Simulation summary

Formula	Space group	System	Functional	Remark	Result
hexagonal ScIrGa	P-6m2	-	DFT (r2SCAN)	-	density of states within about 0.2 eV of the Fermi energy 0.488 states/eV per atom; avg. Fermi velocity vF 5.165 10⁵ m/s; ħω_p (directional average) 4.964 eV; unscreened plasma energy in the basal plane 5.812 eV; c-axis Drude plasma frequency 2.519 eV; product of resistivity and electron mean free path, averaged over directions 12.52 10⁻¹⁶ Ω m²
orthorhombic LaYMn2Co2P4	C222	-	hybrid DFT (HSE06)	-	density of states within about 0.2 eV of the Fermi energy 0.285 states/eV per atom
triclinic HfTaSeTe3	P1	-	HSE06+D3(BJ)	-	theoretical band gap 0.00 eV
CsRbY2O4	P-6m2	-	DFT-PBEsol	-	theoretical lowest direct band-gap energy E_dir 3.298 eV
cubic perovskite strontium metasilicate	-	-	SG4	without LO-TO splitting	highest optical phonon frequency at Γ 622 cm^-1
rhombohedral Cd2AlBiO6	R3	cell parameters taken from Mg2AlBiO6	DFT (r2SCAN)	-	average nearest-neighbor distance ⟨dNN⟩ 1.921 Å; average nearest-neighbor distance at the 6-coordinate Cd site 2.311 Å
tetragonal TaRu2Pt	I-4m2	-	DFT (r2SCAN)	-	density of states within about 0.2 eV of the Fermi energy 0.601 states/eV per atom; avg. Fermi velocity vF 4.232 10⁵ m/s; ħω_p (directional average) 4.670 eV; unscreened plasma energy in the basal plane 4.814 eV; c-axis Drude plasma frequency 4.369 eV; product of resistivity and electron mean free path, averaged over directions 11.43 10⁻¹⁶ Ω m²
TiNbCAs	P-6m2	-	rVV10	-	formation energy from the elements -0.73 eV atom⁻¹
monoclinic Na3Ag2AuF6	C2/m	biaxially strained by -0.8% in the (001) plane	DFT-PBEsol	-	strain energy 0.295 meV per atom; average in-plane stress (tensile positive) -0.398 GPa
tetragonal Cs2MoOBr5	I4mm	biaxially strained by +1.5% in the (001) plane	PBEsol+U	-	highest spin magnetic moment among all atomic sites 0.968 Bohr magnetons
orthorhombic ordered HgS0.25Se0.75	Pmmm	-	SevenNet-0 (machine-learned potential)	without LO-TO splitting	highest optical phonon frequency at Γ 170 cm^-1
tetragonal Nb2Pt	I4/mcm	under an applied pressure of 3 GPa	r2SCAN+SOC	-	volume 17.5 Å3/atom
orthorhombic ordered Sr0.5Ca0.5Br2	Cmmm	-	DFT (LDA)	-	me* 0.41 m_e
K3InI4	I4/mmm	+1% uniaxial strain along [100]	DFT-PBEsol	without LO-TO splitting	highest optical phonon frequency at Γ 112 cm^-1
tetragonal PtZnGe4N4	P42/mcm	-	HISS	-	lowest zone-center optical phonon frequency (negative if imaginary) -51.47 cm^-1
tetragonal Ti2MoCu	P4/mmm	-	PET-OMat-S (machine-learned potential)	-	formation energy from the elements -0.14 eV atom⁻¹
hexagonal HfZnNiAl	P63mc	-	DFT-PBEsol	-	density of states within about 0.2 eV of the Fermi energy 0.351 states/eV per atom; arithmetic mean of the Voigt and Reuss shear moduli 76.23 GPa; isotropic Young's modulus in the Voigt–Reuss–Hill (VRH) scheme 194.3 GPa; elastic stiffness c11 242.8 GPa; elastic stiffness c12 99.55 GPa; elastic stiffness c13 86.17 GPa
tetragonal CsNa2SbO4	I-42m	-	r2SCAN+D3(BJ)	-	formation energy from the elements -1.75 eV atom⁻¹
sodalite-type Sr4Al6O12Te	-	-	LC-ωPBE	-	lowest zone-center optical phonon frequency (negative if imaginary) 64.27 cm^-1
orthorhombic SrPbBrCl3	Pmm2	-	hybrid DFT (HSE06)	doubtful: it includes the strain energy of another functional's geometry	energy of mixing ΔE_mix (reference states: SrPbCl4 and SrPbBr4, both in space group P4/mmm) 8.771 meV per atom
rhombohedral rubidium dibromoiodide	R-3m	-	HSEsol	-	lowest zone-center optical phonon frequency (negative if imaginary) 27.94 cm^-1
tetragonal HfRh2Ni	P4/mmm	-	DFT-PBEsol	-	formation energy from the elements -0.66 eV atom⁻¹
tetragonal CoCuAl2	P4/mmm	-	OFR2	-	volume 12.0 Å3/atom
TaGe	Fdd2	-	OFR2	-	density of states within about 0.4 eV of the Fermi energy 0.793 states/eV per atom